Computed values

Within DFT (r2SCAN), Mn2Pt9Ag [#123] is found to have an electrons per atom (filled shells, Mn 3d) of 5.5, a band centre from the Fermi level (filled shells, Mn 3d) of -2.91 eV, an electrons per atom (filled shells, Pt 5d) of 9.0, a band centre from the Fermi level (filled shells, Pt 5d) of -3.34 eV, an electrons per atom (filled shells, Ag 4d) of 9.8 and a band centre from the Fermi level (filled shells, Ag 4d) of -4.52 eV.

Rh2GaP [#14] was studied in DFT (r2SCAN), where its electrons per atom (filled shells, Rh 4d) equals 8.3, its band centre from the Fermi level (filled shells, Rh 4d) equals -2.98 eV, its electrons per atom (filled shells, Ga 4s) equals 1.2, its band centre from the Fermi level (filled shells, Ga 4s) equals -6.48 eV, its electrons per atom (filled shells, Ga 4p) equals 2.0 and its band centre from the Fermi level (filled shells, Ga 4p) equals -3.39 eV.

Within DFT (r2SCAN), Th2AuSi3 [#187] is found to have an electrons per atom (filled shells, Si 3p) of 2.8 and a band centre from the Fermi level (filled shells, Si 3p) of -3.56 eV.

Pd2PtSn [#123] was studied in DFT (r2SCAN), where its electrons per atom (filled shells, Sn 5p) equals 2.4 and its band centre from the Fermi level (filled shells, Sn 5p) equals -4.64 eV.

Na2GeSe3 [#14] was studied in r2SCAN+rVV10, where its electrons per atom (filled shells, Ge 4s) equals 1.3, its band centre from the valence band top (filled shells, Ge 4s) equals -9.31 eV, its electrons per atom (filled shells, Ge 4p) equals 2.3, its electrons per atom (filled shells, Se 4p) equals 4.7 and its band centre from the valence band top (filled shells, Se 4p) equals -1.70 eV.

La5Ni2As [#140] was studied in DFT (r2SCAN), where its electrons per atom (filled shells, La 5d) equals 2.3, its band centre from the Fermi level (filled shells, La 5d) equals -1.78 eV, its electrons per atom (filled shells, La 4f) equals 0.2, its band centre from the Fermi level (filled shells, La 4f) equals -1.48 eV, its electrons per atom (filled shells, Ni 3d) equals 8.8 and its band centre from the Fermi level (filled shells, Ni 3d) equals -2.02 eV.

Ti6PtAs2 [P-62m] was studied in DFT (r2SCAN), where its electrons per atom (filled shells, As 4p) equals 3.9 and its band centre from the Fermi level (filled shells, As 4p) equals -4.12 eV.

Within DFT (r2SCAN), ZrTi2O6 [#8] is found to have an electrons per atom (filled shells, Zr 4d) of 1.6, a band centre from the valence band top (filled shells, Zr 4d) of -3.05 eV, an electrons per atom (filled shells, Ti 3d) of 1.9, a band centre from the valence band top (filled shells, Ti 3d) of -3.02 eV, an electrons per atom (filled shells, O 2p) of 4.9 and a band centre from the valence band top (filled shells, O 2p) of -2.14 eV.